DFT results

Mn6FePt (P4/mmm) by r2SCAN meta-GGA → C11 153 GPa, C12 109 GPa, C13 71.8 GPa, C33 178 GPa, C44 102 GPa, C66 112 GPa
Co3FeMn4 (Immm) by r2SCAN meta-GGA → Mn 3d orbital occupancy per atom 5.7, occupied Mn 3d band center relative to the Fermi level -2.79 eV, Fe 3d orbital occupancy per atom 6.6, occupied Fe 3d band center relative to the Fermi level -3.10 eV, Co 3d orbital occupancy per atom 7.8, occupied Co 3d band center relative to the Fermi level -2.18 eV
KRhSe2O8 (R-3) by HSE06 hybrid DFT → computed minimum direct band gap 3.90 eV, computed SOC-corrected band gap 3.88 eV
BiSm2O2 (I4/mmm) by r2SCAN meta-GGA (remark: metallic, and in good metals electrons carry most of the heat) → ratio of bulk modulus to shear modulus 2.08, longitudinal wave speed c_L 3.77 km s⁻¹, shear wave velocity 2.04 km s⁻¹, average sound speed v_avg 2.28 km s⁻¹, Θ_D 244 K, κ_min 0.57 W/(m·K)
Co2MnW (P4/mmm) by r2SCAN meta-GGA → magnetic moment on the tungsten atom 0.12 Bohr magnetons, magnetic moment on the manganese atom 3.56 Bohr magnetons, magnetic moment on the cobalt atom 1.59 Bohr magnetons
Zn2PdBa (R3m) by r2SCAN meta-GGA → Ba 5p orbital occupancy per atom 6.0, occupied Ba 5p band center relative to the Fermi level -14.24 eV, Pd 4d orbital occupancy per atom 9.6, occupied Pd 4d band center relative to the Fermi level -3.15 eV, Zn 3d orbital occupancy per atom 10, occupied Zn 3d band center relative to the Fermi level -7.49 eV
Zn2Au4Zr3 (C2/m) by r2SCAN meta-GGA → Au–Zn nearest-neighbor distance 2.60 angstrom, distance between nearest zirconium atoms 2.88 angstrom
C4H5LiO2 (C2/c) by r2SCAN+rVV10 → H–C nearest-neighbor distance 1.09 angstrom, C–O nearest-neighbor distance 1.26 angstrom, Li–O nearest-neighbor distance 1.91 angstrom
K2LaAcS4 (P2/m) by r2SCAN+rVV10 → energy above the ground-state hull 4 meV atom⁻¹, E_coh 4.97 eV/atom, crystal density 4.00 g cm⁻³, DFT+SOC formation energy -2.194 eV/atom
CaPt2SnSb (P21/m) by r2SCAN meta-GGA → σ_abs/V for a small spherical nanoparticle in water at λ = 400–700 nm 26 μm²/μm³, σ_abs/V for a small spherical nanoparticle in water at λ = 700–1350 nm 6.3 μm²/μm³
NaVTe2 (C2/m) by r2SCAN+rVV10 → average interband ε₂ between 800 and 2500 nm 6.6
RhFeLi4O6 (C2) by HSE06 hybrid DFT → computed minimum direct band gap 0.78 eV